1. alpha-Al$_{2}$O$_{3}$, N$_\text{O}$–Zr$_\text{Al}$ complex, q = +1, S = 1/2, approximately C1 symmetry: HSE net spin on all the Al atoms 0.01 electrons, net spin on all the N atoms 0.82 electrons, net spin on all the O atoms 0.16 electrons, net spin on all the Zr atoms 0.02 electrons
2. wurtzite AlN (space group P63mc), Ga on Al's site next to Ge on Al's site, charge 0, spin 1/2, about Cs symmetry: r²SCAN on HSE06 geometries (remark: this charge is never the stable one) net spin on all the Al atoms 0.17 electrons, net spin on all the Ga atoms 0.00 electrons, net spin on all the Ge atoms 0.27 electrons, net spin on all the N atoms 0.56 electrons